Computed values

Q: What does DFT-HSE06 give for an In dangling bond with two P and one O back bonds near the interface between Al2O3 and In-terminated InP(001) (0.4 Å into the InP from interface 2, the lower cation-terminated (001) face of InP against Al2O3, total charge 0, reaction: In• + HCl → In-Cl + H) (remark: one path at one site in one model; the dangling bond's spin starts on another atom; the released atom ends up bonded, not free; may include a change elsewhere in the stack; not checked against measurements)?
A: The initial-state energy, EIS, with the lone neutral dangling bond and HCl in the gas phase as the energy zero is 0.48 eV, the apparent reaction barrier measured from the isolated neutral dangling bond and gaseous HCl is 0.76 eV and the ΔEFS vs. DB⁰ + HCl(g) is -0.87 eV.